Calculated properties

[DFT (r2SCAN)] Cd2SeTe(001) with a ZrN overlayer: energy per unit interface area = 0.63 J/m²